Crystal, Symmetry, Theory, Density of states within about 0.2 eV of the Fermi level [states/eV per atom]
TaReS2Se2, P-6m2, DFT-PBEsol, 0.770